First-principles data

At the DFT-r2SCAN level, ZnCu4Pd7 (No. 164) shows a Drude plasma frequency of 4.06 eV, an rms Fermi velocity ⟨v_F²⟩^(1/2) of 4.63 ×10⁵ m/s, a product of resistivity and mean free path of 15.7 ×10⁻¹⁶ Ω m², a smallest principal plasma frequency of 3.64 eV, a maximum Drude plasma frequency of 4.80 eV and a resistivity scaling figure of merit ρλ for the best axis of 13.4 ×10⁻¹⁶ Ω m².